We ran HSE06 on P on W's site in free-standing monolayer 2H-WS2 (remark: such sites, shapes and spins missed their lab check) and found that its distance from P to the nearest S atom, charge state q = +1 is 2.18 Å, its net Bader charge of P in the +1 charge state is 0.81 e, its total spin moment, charge state 0 is 1 Bohr magnetons, its distance from P to the nearest S atom, charge state q = 0 is 2.19 Å, its net Bader charge of P in the 0 charge state is 0.79 e and its total spin moment, charge state -1 is 0.0 Bohr magnetons.